First-principles data

tetragonal Ti3PtO [I4/mcm], Zr_Ti defect (15-fold site), dopant: Zr, 4.17% by DFT (r2SCAN) → lattice parameter a 5.710 Å, lattice constant c 8.412 Å, average of the 2 shortest interatomic distances from the doping site 2.141 Å, volume change per atom 1.167 %
tetragonal Sn2HgBi2 [P4/mbm], (1 0 0) surface plane, 4.3-Å-thick slab by HSEsol+SOC → electron work function 3.82 eV
trigonal Mg3Y3Au2Al [P31m], Pb_Mg defect, 1-in-9 replacement by DFT (LDA) → density of electronic states g(E) within roughly 0.4 eV on either side of the Fermi level 0.553 states/eV per atom
tetragonal Ag2WSe4 [I-42m], 2D sheet, 1-layer slab by r2SCAN+rVV10 → calculated band gap 1.32 eV